Computed values

Q: What does PBEsol+DMFT give for Sc2Nb2O7 [C2/m]?
A: The largest lasting moment of a d shell in the paramagnet is 0.233 μB, the largest instantaneous moment of a d shell is 1.444 μB and the mass enhancement of the quasiparticles is 1.215.